Rb3Ca2PbBr9 (P-3m1) by r²SCAN+rVV10 → effective mass of electrons in the (001) plane 0.51 m0, electron effective mass along c 7.7 m0